Computed values

At the r2SCAN level, a vacant O site near the interface of the HfO2/SiO2 stack on the (001) face of Si (0.3 Å into the Si from interface 1, the upper (001) face of Si against SiO2, total charge 0, reaction: Si-Si + HF → Si-F + H-Si) (remark: one path at one site in one model; not checked against measurements) shows an E_IS − E(site⁰) − E(HF, gas) of 0.10 eV, an energy of the transition state with respect to the neutral site plus free HF of 1.27 eV and a relative energy of the final state (zero: separated neutral site and HF gas molecule) of -0.40 eV.